First-principles data

Q: What does r2SCAN give for monoclinic BiLaBa₂O₆ (C2/m)?
A: The energy offset between the first and second valence bands is 0.00 eV.